DFT results

PBEsol+DMFT predicts that YCo2BSi in I4mm has a calculated band gap of 0.00 eV.
GGA-PBEsol predicts that Mg2BeHgZn2Te4S2 in P1 has an energy of formation of -0.62 eV/atom.
GGA-PBEsol gives tetragonal KRbS in P4/nmm an elastic constant C13 of 14.45 GPa, an elastic constant C33 of 36.94 GPa, an elastic constant C44 of 6.89 GPa, a Poisson's ratio (Hill average) of 0.305, a longitudinal speed of sound in a polycrystal of 3.304 km/s and a transverse speed of sound in a polycrystal of 1.750 km/s.
r²SCAN predicts that tetragonal Au₈TiZr in P4/m has a density of 16.27 g/cm³, a mean distance to the nearest neighbour of 2.843 Å, a lattice constant a of 6.587 Å, a lattice constant c of 4.033 Å, a mean distance from Ti to its 12 nearest neighbours of 2.874 Å and a mean distance from Zr to its 12 nearest neighbours of 2.925 Å.
PET-MAD-S 1.6 (machine-learned potential) gives triclinic ZnMg₅S₂Se₂Te₂ in P1 a transverse speed of sound in a polycrystal of 2.338 km/s and an elastic Debye temperature of 261.5 K.
GGA-PBEsol predicts that Ti4LiAg in P4/mmm has a lowest optical phonon at the zone centre (negative if imaginary) of 67.77 cm⁻¹, a resistivity from phonons at 300 K (in the basal plane) of 39.54 μΩ cm, a resistivity from phonons at 300 K (along c) of 35.06 μΩ cm, an electron-phonon coupling constant λ of 0.324 and an electrons' mean free path at 300 K of 5.966 nm.
LDA+U predicts that BaZrWO6 in P312 has a volume of 15.2 Å³/atom.
HSE06 gives B2 MnPd in Pm-3m (+2.4% biaxial strain in the (001) plane) (remark: not the ground state; without LO-TO splitting) a top optical phonon of 193 cm-1.
r²SCAN predicts that monoclinic Ba₂N₂H in C2/c has a lowest optical phonon at the zone centre (negative if imaginary) of 64.48 cm⁻¹.
HSE06 gives RaCd2As2 in P-3m1 a volume of 28.8 Å³/atom.
GGA-PBEsol predicts that HfNbPd in P4/nmm has an energy of formation of -0.44 eV/atom.
GGA-PBEsol predicts that tetragonal SnNiCa in P4/nmm has a volume of 21.8 Å³/atom.